Computed values

Within r2SCAN+rVV10, an N atom (in C8H20N2OTa; bonded to 2 C and Ta) of the adsorbed product of the step O-Ta(NtBu)(NEt2)2* + H2O → O-Ta(NtBu)(NEt2)(OH)* + HNEt2 (earlier: Ta(NtBu)(NEt2)3 binds at O-H and loses NEt2 as HNEt2) on a-InGaZnO$_4$ with OH coverage of 6.9 nm⁻² (adsorbed at a surface density of 0.86 × 10¹⁴ per cm²) (remark: one small patch, and a learned potential made the glass; the surface is metastable, as it has a lower form; the product may have lower forms) is found to have a shortest N–C bond of 1.46 Å, a largest bond length d(N–C) of 1.47 Å, a d(N–Ta) of 1.98 Å and a height z (z = 0 at the top heavy atom of the adsorbate-free surface) of 2.0 Å. A Ge$_\text{Ga}$ center in luzonite Ga$_3$AlAs$_4$ (P$\bar{4}$3m, no. 215) (ordered phase of the alloy, optimal growth conditions for incorporation, chemical potentials of -0.05 eV (Ge) and -0.83 eV (Ga) relative to their elemental references) was studied in r2SCAN with HSE06 band edges (remark: not checked against measurements), where its formation energy at the VBM for charge state +1 equals -0.43 eV, its formation energy at the VBM for charge state -1 equals 2.92 eV and its formation energy for E$_F$ in the middle of the band gap equals 0.40 eV. Within RPBE//rev-vdW-DF2, Zr(N(CH3)2) adsorbed on Al-terminated D023-ZrAl3(110) (remark: the same calculation in rev-vdW-DF2 missed its lab check) is found to have a formation energy (reference phases: Zr(s), CH$_4$(g), NH$_3$(g), H$_2$(g)) of 1.37 eV. The S$_\text{N}$–F$_\text{N}$ complex in wurtzite GaN (P6$_3$mc, no. 186) (charge +1, atom: S with 4 Ga at 2.26 to 2.38 Å, part of the defect) was studied in r2SCAN ΔSCF (remark: such values missed their lab check, which had only other elements), where its S 2p XPS chemical shift vs. S on the N site (q = +1) equals -0.17 eV, its S 2p BE shift due to initial-state effects, relative to the S-on-N defect at q = +1 equals -0.10 eV and its S 2p XPS shift due to final-state effects (referenced to sulfur substituting for nitrogen in the +1 charge state) equals -0.07 eV. A Na$_\text{B}$ center in zinc-blende BN (in the q = -2 charge state) was studied in HSE06 (partly with r2SCAN force constants) + T-matrix (remark: not checked against measurements; the defect's scattering is probably a little low; a charged defect's resonance can depend on the cell's size), where its f$_{res}$,min from the phonon scattering phase shifts, sharp or broad resonance equals 7.8 THz. substitutional gallium (Ga_Si) near the interface in an amorphous SiO$_2$-on-InGaZnO$_4$ stack, both layers amorphous (within a-SiO$_2$, 1.9 Å beyond interface 1, first shell of 4 O) was studied in HSE06 (remark: one site in one model; shallow levels aren't counted), where its energetically favored charge state with the Fermi level at the top of the valence band of amorphous InGaZnO$_4$ equals 0.00 e and its equilibrium charge state at E$_F$ = E$_C$ in a-InGaZnO$_4$ equals -1 e. Within r2SCAN + one-dimensional multiphonon theory with HSE06 coupling, a Cr$_\text{Zn}$ center in zinc-blende ZnS (net spin moment: 4 μB for charge 0, 5 μB for charge -1) (remark: the carrier changes its orbital on the way; other routes probably dominate; such values missed their lab check badly, and real capture can be far faster) is found to have a direct multiphonon electron capture cross-section at 300 K, charge state 0 of 2.8e-19 cm². Within RPBE//rev-vdW-DF2, NO adsorbed on the (111) surface of Ir precovered with 2.5 Me-amd per nm² (1.61 nm² cell, Me-amd: N,N'-dimethylacetamidinate) (remark: the same calculation in rev-vdW-DF2 missed its lab check on clean surfaces) is found to have an adsorption energy (negative values indicate binding) of -1.80 eV.